Computed values

GGA-PBEsol gives ruthenium incorporated on the iron sublattice (next to 1 B, 4 Fe, 1 Nb and 4 Ta) in TaNbFe₂B₂ (Amm2, orthorhombic) (1 in 10) a substitution energy E_sub of 0.10 eV.